Computed values

formula  symmetry  system  method  remark  result
formation of Ir(acac)* and CH₃C(O)CC(CH₃)O* from the adsorbed acetylacetonato complex Ir(CH₃C(O)CC(CH₃)O)(acac) on Ir(111)  -  acac: acetylacetonate  rev-vdW-DF2  this method missed its lab check  transition-state energy relative to the adsorbed reactant 0.96 eV
rutile titanium(IV) oxide  P4₂/mnm, #136  H interstitial (Hᵢ)  DD-RSH-CAM  not checked against measurements  (+/0) defect level above the top of the valence band 3.40 eV; (+/0) defect level below the bottom of the conduction band 0.68 eV
hexafluorobutadiene adsorbed on bare TiN(100)  -  coverage 0.86 per nm², intact  r²SCAN+rVV10  partly dissociated, with a bond stretched by over 18%; at best metastable, as a reacted form is lower in r2SCAN+rVV10  shortest bond from adsorbate C to surface Ti 2.26 Å; shortest bond from adsorbate F to surface Ti 2.19 Å; maximum adsorption-induced C–F bond length change 0.248 Å; largest change in C-C bond length on adsorption 0.148 Å
bare W(110) slab  -  HfCl4 adsorbed on a full inhibitor layer of acetic acid (bound by AcOH → C2H3O2* + ½ H2; 7.4 per nm²), less one molecule per cell,, 1.48 nm² cell, gas at 10 Pa  transition-state theory on optB88-vdW//r²SCAN+rVV10  not checked against measurements; a better pose may have been missed; with estimated vibrations  log10 θ_mol,eq (fractional, non-reactive) at 250 °C -8.9
Al(C2H5)2Br adsorbed on Al-terminated Al3Ta(110)  -  -  rev-vdW-DF2  this method missed its lab check; some starts fell apart, so it may be short-lived  energy of adsorption (negative = exothermic) -1.75 eV; formation energy relative to Al(s), HBr(g), CH₄(g) and H₂(g) -0.02 eV
amorphous InGaZnO4  -  In atom (neighbours O at 2.11, 2.16, 2.22 and 2.27 Å; nearest metal In at 3.14 Å; 2.07 Å from the defect) with the most spin in its sphere at an O vacancy (charge +1; the missing O was bonded to 2 In and 2 Zn; nearest metals In at 2.1 Å, Zn at 2.4 Å, In at 2.4 Å, Zn at 2.8 Å and Zn at 3.8 Å)  HSE06 on r²SCAN geometries  not checked against measurements; a learned potential made the glass; it may ionize in a larger cell; this method's Ga and In couplings were 30 to 70% too small in two measured radicals; the isotropic part lacks core polarization; this form is never the stable one in HSE06  A_iso(¹¹⁵In) 4913 MHz; principal value of A(¹¹⁵In) with the smallest magnitude 4862 MHz; ¹¹⁵In HFCC (intermediate-magnitude principal component) 4866 MHz; ¹¹⁵In hyperfine coupling tensor principal component (largest in magnitude) 5011 MHz
Hdmap adsorbed on Al-terminated θ-CuAl2(001)  -  Hdmap: 1-dimethylamino-2-propanol  detailed balance with unit sticking on r²SCAN+rVV10//rev-vdW-DF2  the same calculation in rev-vdW-DF2 missed its lab check on binding energies  log10(k_des/s⁻¹) at 200 °C 4.5; log10(k_des/s⁻¹) at 300 °C 6.9; log10(k_des/s⁻¹) at 400 °C 8.6
zirconium(IV) oxide  Pca2₁, #29  Ge-for-Zr substitution (Ge_Zr)  DD-RSH-CAM  the carriers may be the host's own; a charge may not be stable  (2+/0) defect level above the top of the valence band 1.65 eV; (2+/0) defect level below the bottom of the conduction band 4.81 eV
columbium  Im3̄m, #229  off-center Cl_Nb  RPBE  not checked against measurements  site energy of Cl relative to its most favourable site, E_f − E_f,min 0.10 eV
methylated amorphous SiO2 (a model of SiOCH), with 2.8 Si-CH3 and 1.4 OH per nm²  -  reaction O-H* + MoOF4 → O-MoF4(OH)*, 1.45 nm² cell  ωB97M-V//r²SCAN+rVV10  not checked against measurements; one patch of a glass that a learned potential made; the slab may have a lower form  reaction energy from the separated reactants to the adsorbed products -0.08 eV
Cl-terminated Ge(111)  -  reaction SiCl2(g) + Cl* → SiCl3* (insertion in a surface bond) at a surface Ge atom, 1.25 nm² cell  r²SCAN+rVV10  -  new Si-Ge bond length in the product 2.47 Å; new Si-Cl bond length in the product 2.02 Å
(O₂)_i in a-InZnO (In:Zn = 1:2)  -  at a site beside a void where it rests at charge 0 as a triplet O2 molecule, with O bonded to no metal, and O bonded to no metal, Fermi level at the conduction band minimum, against O2 gas  r²SCAN  a learned potential made the glass; not checked against measurements, and a related check on crystals missed; without dispersion; one site in one model  formation energy of the defect in the 0 charge state 0.77 eV; formation energy of the defect in the -1 charge state 0.39 eV; formation energy of the defect in the -2 charge state -0.12 eV
β-trisilicon tetranitride  P6₃/m, #176  O-for-N substitution complexed with a B-for-Si substitution (O_N–B_Si), charge -1, spin 1/2, on the N site with 3 Si at a mean 1.74 Å, about C1 symmetry  HSE  this charge is never the stable one  total spin population on the B atoms 0.49 electrons; total spin population on the N atoms 0.24 electrons; total spin population on the O atoms 0.01 electrons; total spin population on the Si atoms 0.26 electrons
Mo(110) (clean surface)  -  W atom (in C4O4W; bonded to 4 C and O, and to 2 Mo of the surface) of the adsorbed product of the step W(CO)5* → W(CO)4* + CO* (earlier: W(CO)6 dissociates at its bond to CO), coverage 0.89 per nm²  r²SCAN ΔSCF on r²SCAN+rVV10 geometries  its lab check passed, but had no case like this; its calibration, in a metal, may not carry over; the product may have lower forms; less sure for a transition metal in a compound  E_B(W 4f7/2) (E_F = 0, calibrated to one experimental line) 31.67 eV
gas-phase dissociative electron attachment e⁻ + FeCpH(CO) → FeH(CO) + Cp⁻  -  -  B2GP-PLYP-D3(BJ)//ωB97X-D3(BJ)  not checked against measurements; spin-contaminated  thermodynamic threshold energy at 0 K 1.27 eV
4H-carborundum  -  Si vacancy defect complexed with a N-for-C substitution (Vac_Si–N_C), 4H polytype, charge -2, spin 1/2, on the hexagonal site of C and the quasi-cubic site of Si, about C1 symmetry, nucleus: Si with 4 C at 1.84 to 1.90 Å, 1.84 Å from the atom with the most spin  DD-PBE0 on HSE06 geometries  -  spin-up minus spin-down electron count in the atom's Voronoi cell 0.016 electrons
gas-phase ion-pair formation e⁻ + GeMe3(NCO) → GeMe3⁺ + NCO⁻ + e⁻  -  -  PBE0-D3(BJ)//ωB97X-D3(BJ)  not checked against measurements  thermodynamic threshold energy at 0 K 7.33 eV
2×1-reconstructed Si₀.₅Ge₀.₅(100) surface, one H per dimer atom, after 6.5 H per square nanometre are replaced by I  -  removal of one surface atom as GeI(g), 1.23 nm² cell  r²SCAN+rVV10  not checked against measurements; an upper bound; one random arrangement of the alloy  removal energy of the most easily removed site found, with surface species providing any ligands 4.98 eV
amorphous In-Ga-Zn oxide (In:Ga:Zn = 2:2:1)  -  O atom (bonded to 1 In, 1 Ga and 1 Zn; 2.09 Å from the defect) at interstitial H (charge -1; as a hydroxyl; nearest metals Ga at 2.7 Å, Zn at 2.7 Å, In at 2.9 Å, In at 2.9 Å and In at 3.1 Å)  HSE06 on r²SCAN geometries  such values missed their lab check; a learned potential made the glass; metals trap two of the electrons, and in HSE06 such forms are almost never as stable as charge +1  ¹⁷O quadrupole coupling C_Q (eQV_zz/h) 5.04 MHz
aqueous-phase reaction between HF and SiH₂(OH)(SiH₂PH₂) forming SiH₂F(OH) and SiH₃(PH₂)  -  undissociated molecules at 1 mol/L in pure water, no explicit solvent  DLPNO-CCSD(T)/CBS//B3LYP-D4 plus ωB97M-V/SMD solvation  checked against only a few measurements; the continuum hydrates HF too weakly  Δ_rG(25 °C) -144.4 kJ/mol
monoclinic hafnium(IV) oxide  P2₁/c, #14  O vacancy defect complexed with a Sn-for-Hf substitution (Vac_O–Sn_Hf), on the O site with 3 Hf neighbours at a mean 2.08 Å, net spin 0 μB at charge +2 and 1 μB at charge +1, in a metastable form at charge +1  DD-r²SCAN  one charge is never the lowest (negative U)  (2+/+) defect level above the top of the valence band 3.85 eV; (2+/+) defect level below the bottom of the conduction band 2.73 eV
NH* on Rh(111)  -  -  rev-vdW-DF2  this method missed its lab check  formation energy ΔE_f with respect to gaseous NH₃ and H₂ -0.25 eV
elementary step Al(CH₃CH(CH₂)CH₃)3* + RhCl₃* → Al(CH₃CH(CH₂)CH₃)3Cl* + RhCl₂* on RhAl(110) with mixed Al/Rh termination  -  -  RPBE//rev-vdW-DF2  this method puts whole depositions too far uphill  reaction energy with each species adsorbed separately -0.98 eV
gas-phase reaction MoO(OiPr)4 → Mo(O)H(OiPr)3 + Me2CO  -  -  r²SCAN-D4//ωB97M-V  not checked against measurements  enthalpy of activation at 298 K (one step) 156.0 kJ/mol